Task: estimate the PET-OMat-S (machine-learned potential) result for Te substituting for Be in zinc-blende BeSe (F-43m) (1 in 27).
Answer: substitution energy 5.1 eV

Q: What does HSE06+D3(BJ) give for a neutral V_Pt center (site 2 of 5) in ordered PtSe₁.₄Te₀.₆ (P3m1, trigonal) (45-site supercell)?
A: The density of states within about 0.4 eV of the Fermi level is 0.181 states/eV per atom.

Q: What does LDA give for a neutral Ge vacancy in Ag2In2GeSe6 (Cc) (44-atom cell)?
A: The calculated gap between filled and empty levels is 0.190 eV.

Q: What does LDA give for a neutral V_F center in YSeF (yttrium fluoroselenide) (P4/nmm, tetragonal) (24-site supercell) (remark: doubtful)?
A: The net spin moment of the cell is 0.111 μB and the largest spin moment on one atom is 0.027 μB.

Task: estimate the r2SCAN result for Ga₄YLaCa₂Ge₄ (C2/m, monoclinic).
Answer: density of states within about 0.4 eV of the Fermi level 0.323 states/eV per atom

Q: What does r2SCAN give for Ga₃IrZr₂ (R3̄m, rhombohedral)?
A: The volume is 17 Å³ per atom.

Q: What does r²SCAN+D4 give for a neutral V_In center (site 1 of 3) in ordered In₀.₇₅Al₀.₂₅As₀.₅Sb₀.₅ (P1, triclinic) (32-atom simulation cell, with respect to the elemental phases) (remark: doubtful)?
A: The defect formation energy is 2.8 eV.

Task: estimate the r2SCAN result for an Al_Zn center in ZnAgSc₄ (P4/mmm, tetragonal) (substitution level 1/4).
Answer: density of states within about 0.4 eV of the Fermi level 1.247 states/eV per atom

Q: What does HSE06 give for Ge substituting for Co in Co2B (I4/mcm) (1 in 16) (remark: doubtful: the cells may be in different spin or electronic states, so their differences needn't come from the stated change)?
A: The density of states within about 0.4 eV of the Fermi level is 0.180 states/eV per atom, the spin polarisation near the Fermi level is 32.05 %, the net spin moment of the cell is 21.51 μB and the largest spin moment on one atom is 1.905 μB.

Q: What does HSEsol give for the (100) surface of GaAl4PAs4 (Imm2) (8.0 Å film) (remark: doubtful: it includes the strain energy of another functional's geometry)?
A: The surface energy is 0.9 J/m².

Task: estimate the optB88-vdW result for a Sb_Ge center in Cu₂YMg₂Ge₂ (R3̄m, rhombohedral) (substitution level 1/8).
Answer: density of states within about 0.4 eV of the Fermi level 0.242 states/eV per atom

Q: What does r2SCAN give for SnVO₂ (R3̄m, rhombohedral)?
A: The lattice constant a is 3.068 Å and the lattice constant c is 19.88 Å.

Task: estimate the HSE12s result for a (0 1 0)-oriented SnPbSSe surface (P2₁/m, monoclinic) (8.4 Å thick film).
Answer: calculated smallest direct gap 1.880 eV

Task: estimate the r²SCAN+SOC result for a (1 1 0)-oriented Zn₄AgAu₅ surface (P4/mmm, tetragonal) (8.6 Å thick film) (remark: doubtful: it includes the strain energy of another functional's geometry).
Answer: surface energy 1.0 J/m²

Task: estimate the r2SCAN result for a B_C center (next to 3 Mo and 3 Ti) in Mo₃Ti₅C₂N₂ (C2, monoclinic) (substitution level 1/6).
Answer: lattice constant a 5.906 Å, lattice constant b 8.677 Å, lattice constant c 5.956 Å, mean distance from the doped site to its 6 nearest neighbours 2.136 Å and change in volume per atom 0.473 %

Q: What does PBEsol give for a neutral Ta-on-Ru antisite (next to 8 Ru and 4 Ti) in TiTaRu6 (P4/mmm) (32-atom cell, from the pure elements)?
A: The defect formation energy is -0.8 eV.

Q: What does r²SCAN+rVV10 give for the (010) surface of NiAuSn4 (P21/c) (12.7 Å film)?
A: The work function is 4.5 eV.

Task: estimate the PBEsol result for a neutral Al_Y center in Al₃Sc₂YN₆ (P3̄m1, trigonal) (48-atom simulation cell, with respect to the elemental phases).
Answer: defect formation energy 1.0 eV

Q: What does PBEsol give for F substituting for O (site 1 of 3) in SrGa2O4 (Ama2) (1 in 24)?
A: The calculated widest gap near the Fermi level is 2.637 eV and the calculated gap between filled and empty levels is 0.000 eV.
When undoped SrGa2O4 (phase not stated) is measured, the optical gap is 4.7 eV (optical absorption).

Task: estimate the HSE06 result for a Pb_Ga center in Nb₂GaC (niobium gallium carbide) (R3̄m, rhombohedral) (substitution level 1/7).
Answer: substitution energy 1.1 eV

Q: What does LDA give for M'-lutetium tantalate?
A: The calculated widest gap near the Fermi level is 3.968 eV and the calculated gap between filled and empty levels is 3.968 eV.

Q: What does PBEsol give for a neutral Ag vacancy in AgZn4 (C2/m) (30-atom cell, Zn-rich)?
A: The defect formation energy is 0.5 eV.

Task: estimate the LDA result for antiperovskite InLa₃N (Pm3̄m, cubic).
Answer: density of states within about 0.4 eV of the Fermi level 0.602 states/eV per atom

Task: estimate the HSE06 result for the (101) surface of VRh (P4/mmm) (8.7 Å film).
Answer: density of states within about 0.2 eV of the Fermi level 0.771 states/eV per atom

Task: estimate the PBEsol result for a (112̄0)-oriented CuGeAsS surface (R3m, rhombohedral) (9.6 Å thick film).
Answer: surface energy 0.6 J/m²

Task: estimate the r²SCAN+rVV10 result for a (1 0 0)-oriented Ag₃CsSe₂ surface (C2/m, monoclinic) (15.2 Å thick film).
Answer: electron affinity 3.5 eV

Task: estimate the r2SCAN result for In₃Rh₂ScHf₂ (Ama2, orthorhombic).
Answer: mean distance from Sc to its 12 nearest neighbours 3.037 Å

Q: What does optB86b-vdW give for a Pd_Ru center in RuYSi (P4/nmm, tetragonal) (substitution level 1/8) (remark: doubtful: it includes the strain energy of another functional's geometry)?
A: The substitution energy is -0.4 eV.

Task: estimate the SG4 result for an Al_Zn center in GaZnRu₂Sc₄ (R3̄m, rhombohedral) (substitution level 1/4) (remark: doubtful: it includes the strain energy of another functional's geometry).
Answer: substitution energy -0.2 eV

Q: What does r²SCAN+SOC give for Ru₂MoHf₃ (P4/mmm, tetragonal) (remark: doubtful: it includes the strain energy of another functional's geometry)?
A: The energy of formation is -0.6 eV per atom.

Q: What does HSE06 give for Hf2S (P63/mmc)?
A: The density of states within about 0.2 eV of the Fermi level is 0.282 states/eV per atom.

Q: What does r2SCAN give for a neutral Pd interstitial in Pd5HgSe (P4/mmm) (28-atom cell, from the pure elements)?
A: The defect formation energy is 1.3 eV.